| formula | symmetry | system | method | remark | formation energy relative to that of interstitial N next to a vacancy of Hf [eV] |
|---|---|---|---|---|---|
| HfAl intermetallic | Cmcm | N at a vacancy of Al near Al on Hf's site | r2SCAN | not checked against measurements | -0.44 |